Simulation summary

elementary step Si$_{2}$H$_{6}$* → SiH$_{3}$SiH$_{2}$* + H* on the Ir(111) surface precovered by 2.5 Me-amd nm⁻², 1.61 nm² cell, Me-amd: N,N'-dimethylacetamidinate / RPBE//rev-vdW-DF2 (remark: a bond is so stretched that an adsorbate may be little more than its pieces; the saddle is mainly another motion than the bond's breaking; further bonds break past the saddle) / reverse activation barrier from the separately adsorbed products 2.22 eV
dissociation step N$_{2}$H$_{4}$(ad) → 2 NH$_{2}$(ad) on Mo(110) initially covered with 2.3 × 10¹⁴ acac per cm², 1.75 nm² cell, acac: acetylacetonate / RPBE//rev-vdW-DF2 (remark: the layer rearranges into a lower form than its reference; the layer has a lower arrangement that the search missed) / reverse activation barrier from the separately adsorbed products 2.72 eV